DFT results

Calculations on monoclinic K2Sb4S7 in No. 15 with strained cells' stresses (r²SCAN+rVV10) yield a longitudinal modulus, as AMSET was given it of 38 GPa.
Calculations on monoclinic CuSc2Si2 in No. 12 with DFT (r2SCAN) yield a shear modulus of 75 GPa and a Young's modulus of 184 GPa.
With HSE06, on the structure from r²SCAN+U, of the electrons alone, at long wavelengths, we obtain for orthorhombic Fe2BaO4 in No. 36 a birefringence of 0.075 and a refractive index of 1.977.
Calculations on orthorhombic Sn3RbAs3 in No. 62 with r²SCAN+rVV10 yield a net magnetic moment of 0.00 μB/atom.
With DFT (r2SCAN), we obtain for orthorhombic In5P3S3 in No. 25 a lattice thermal conductivity along a at 300 K by the Boltzmann equation in r2SCAN of 10.40 W/(m K), a lattice thermal conductivity along b at 300 K by the Boltzmann equation in r2SCAN of 4.13 W/(m K), a lattice thermal conductivity along c at 300 K by the Boltzmann equation in r2SCAN of 6.26 W/(m K), a free path beyond which half of the heat is carried at 300 K by the Boltzmann equation in r2SCAN of 85.6 nm, a mean lattice thermal conductivity with one isotope of each element at 300 K by the Boltzmann equation in r2SCAN of 6.95 W/(m K) and a share of the heat-carrying phonons' scattering that is by four-phonon collisions at 300 K by the Boltzmann equation in r2SCAN of 28.4 %.
Calculations on Sr6Nb2O11 in P1 with r²SCANh (remark: without LO-TO splitting) yield a highest zone-center phonon frequency of 792 cm-1.
With r²SCAN+rVV10, we obtain for orthorhombic GaScO3 in No. 33 a lowest optical vibration at Γ of 96 cm⁻¹ and a highest vibration at Γ, with the longitudinal shift of 793 cm⁻¹.
With DFT (r2SCAN), we obtain for LiAgGa in P-6m2 a density of 6.22 g/cm³, an energy above competing phases of 48 meV/atom, a cohesive energy of 2.64 eV/atom and a states at Fermi level of 0.34 per eV per atom.
With DFT (r2SCAN), we obtain for tetragonal Sn2CuCoZr2 in No. 122 a shear modulus of 75 GPa and a Young's modulus of 189 GPa.
With r²SCAN+rVV10, we obtain for orthorhombic Ho3PbTe2 in No. 71 a density of 9.17 g/cm³ and a states at Fermi level of 0.30 per eV per atom.
Calculations on orthorhombic Sn2Th in No. 63 with r²SCAN+rVV10 yield a density of 9.22 g/cm³, an energy above competing phases of -47 meV/atom, a cohesive energy of 5.05 eV/atom and a states at Fermi level of 0.34 per eV per atom.
With r²SCAN+U, we obtain for orthorhombic InMnLaO5 in No. 55 a bulk modulus of 163 GPa.
With DFT (r2SCAN), we obtain for orthorhombic ZrSrF6 in No. 67 a formation energy of -4.16 eV/atom.
When SiC (F-43m) is measured, the smallest direct gap is 6.0 eV (3C, 298 K). Calculations on 3C-SiC in No. 216 with hybrid DFT (HSE06) yield a calculated least direct gap of 5.72 eV.
Calculations on hexagonal Sn3BaO4 in No. 190 with PBEsol, with HSE06's band energies yield a weighted electron mobility, the mobility times the density-of-states mass to the power 3/2 of 21 cm²/(V s) and an electron mobility along c of 32 cm²/(V s).
Calculations on half-Heusler SnPtTi with DD-RSH-CAM with spin-orbit coupling yield a calculated excess of the least direct gap over the band gap by DD-RSH-CAM of 0.88 eV.